r2SCAN+rVV10 run on CsLuSnS4 (space group C2/m) finished: computed smallest direct band-gap energy E_g,dir = 2.28 eV